| formula | symmetry | case | functional | remark | result |
|---|---|---|---|---|---|
| Co4W2Si3Ge | Amm2, #38 | - | r2SCAN+rVV10 | - | formation energy per atom 0.0 eV per atom |
| MgCd4S3Se2 | P1, #1 | neutral V_Cd (site 3 of 4), 30-atom supercell, elemental reference states | HSE | doubtful: it includes the strain energy of another functional's geometry | formation energy E_f 4.6 eV |
| magnesium cobalt boride (MgCoB) | P4/nmm, #129 | (100) facet, d_slab = 10.5 Å | GGA-PBEsol | - | density of states within about 0.2 eV of the Fermi energy 0.273 states/eV per atom |
| YNi4Ga2Al intermetallic | R-3m, #166 | (10-10) facet, d_slab = 4.6 Å | HISS | - | theoretical energy band gap 0.0 eV |
| Mg4Pt2Ag intermetallic | R-3m, #166 | (0001) facet, d_slab = 14.2 Å | r²SCAN | - | mean nearest-neighbor separation 2.683 angstrom; geometric slab thickness excluding atomic radii 12.54 angstrom; minimum interatomic distance 2.661 angstrom |
| rhodium copper selenide (RhCuSe4) | P2/m, #10 | - | TM | - | density of states within about 0.2 eV of the Fermi energy 0.180 states/eV per atom |
| Ca4NBiSe | Cmcm, #63 | - | r²SCAN | - | a-axis length 6.698 angstrom; cell parameter along the b axis 15.68 angstrom; cell parameter along the c axis 6.723 angstrom |
| SrPd4Bi2 | I4/mcm | Au substituting for Pd, 12.5% Au | mTASK | - | density of states within about 0.4 eV of the Fermi energy 0.425 states/eV per atom |